Calculated properties

Rb2CaThO4 (space group P2/m, #10) (+3.6% biaxial strain parallel to (010)) was studied in DFT (r2SCAN), where its energy relative to the unstrained cell equals 19.75 meV/atom and its mean in-plane stress, positive in tension equals 4.498 GPa.